Calculated properties

Si3C2Sn (P3m1), O substituting for C (site 2 of 4), 1 in 12
functional: r2SCAN meta-GGA
substitution energy E_sub: -2.99 eV

CuIn2S2Se2 (C2), Br substituting for Se (Br_Se), 1/10 substitution
functional: r2SCAN meta-GGA
substitution energy E_sub: -1.06 eV

PdPt3Au2Zn2 (I4mm)
functional: DFT (PBEsol)
N(E) within ~0.4 eV of E_F: 0.409 states/eV per atom
enthalpy of mixing ΔH_mix from the P4/mmm end members Pd2AuZn and Pt2AuZn: -0.913 meV per atom

Pt3Ni4Ge4 (P3m1), Pd substituting for Pt (Pd_Pt) (14-fold site), 1/9 substitution
functional: MS-PBEl
remark: doubtful: it includes the strain energy of another functional's geometry
substitution energy E_sub: -0.12 eV

Ag2SnSe2Te (Cmc2_1), (010) facet, d_slab = 7.5 Å
functional: HSE06 hybrid DFT
EA: 4.09 eV

BaTi2Nb2O6 (P4/mmm), neutral vacant Ti site (Va_Ti), 33-atom simulation cell, with respect to the elemental phases
functional: vdW-DF-cx
remark: doubtful: it includes the strain energy of another functional's geometry
formation energy: 4.69 eV

scandium orthotantalate (P2/m), 2D sheet, 1L nanosheet
functional: DFT-LDA
ionization potential: 8.34 eV

Zr2InN MAX phase
functional: DFT (PBEsol)
V/N: 17.1 Å³/atom

MgYAuAg, (110) film, about 7 Å thick, with In for the outermost Ag
functional: DFT (PBEsol)
N(E) within ~0.2 eV of E_F: 0.670 states/eV per atom

Sc4Rh5In (P4/mmm)
functional: DFT (PBEsol)
minimum optical phonon frequency ω_min at the Γ point (imaginary modes negative): 55.98 cm-1

barium nickel trioxide (P6_3mc), Cs substituting for Ba (Cs_Ba), 1/6 substitution
functional: HSE06 hybrid DFT
remark: doubtful: it includes the strain energy of another functional's geometry
substitution energy E_sub: 6.19 eV

PtPdNi3 (C2/m), neutral vacant Ni site (Va_Ni) (next to 7 Ni, 2 Pd and 3 Pt), 30-atom simulation cell, with respect to the elemental phases
functional: PET-OMat-S (machine-learned potential)
formation energy: 1.32 eV

Co2NiAl3 (P3m1), (11-20) facet, d_slab = 6.7 Å
functional: HISS
remark: doubtful: it includes the strain energy of another functional's geometry
γ_surf: 1.39 J/m^2

Nb5IrRh4 (P4/mmm)
functional: HSE06 hybrid DFT
remark: doubtful: it includes the strain energy of another functional's geometry
ΔE_f: -0.57 eV per atom

Zn3S2Se (P2_1)
functional: DFT (PBEsol)
calculated maximum gap around the Fermi energy: 1.722 eV
calculated E_LUMO − E_HOMO: 1.722 eV

Ti2Zn5Sn (Pbam), Zr substituting for Ti (Zr_Ti), 1/8 substitution
functional: N12
remark: doubtful: it includes the strain energy of another functional's geometry
substitution energy E_sub: -0.25 eV

Ga4Al2N3P3 (P2), Sn substituting for P (next to 4 Ga), 1 in 6
functional: DFT-LDA
remark: doubtful: it includes the strain energy of another functional's geometry
substitution energy E_sub: 2.64 eV

NbV4W5 (P4/mmm), (110) surface, 8.7 Å film
functional: vdW-DF2
N(E) within ~0.2 eV of E_F: 0.927 states/eV per atom

ZrTa2NbN4 (P4mm), Sn substituting for Zr, 1 in 4
functional: MS-PBEl
remark: doubtful: it includes the strain energy of another functional's geometry
substitution energy E_sub: 6.30 eV

Au8CuIn2 (Immm)
functional: r2SCAN meta-GGA
N(E) within ~0.4 eV of E_F: 0.309 states/eV per atom

AuAl (P6_3/mcm), (0001) facet, d_slab = 9.5 Å
functional: DFT (PBEsol)
vacuum work function: 4.71 eV

ordered Cd0.75Hg0.25Se0.25Te0.75 (Cm), (010) facet, d_slab = 6.8 Å
functional: HSE06 hybrid DFT
ionization potential: 5.74 eV

ordered Zr0.5Ti1.5N (Amm2), (010) facet, d_slab = 3.5 Å
functional: r2SCAN meta-GGA
γ_surf: 2.30 J/m^2

tetragonal strontium titanium oxide, Mo substituting for Sr (Mo_Sr), 1/8 substitution
functional: HSE06 hybrid DFT
remark: doubtful: differences from other cells or methods may come from unequal k-meshes, smearings or other settings
largest single-site spin moment (m_max): 2.102 μ_B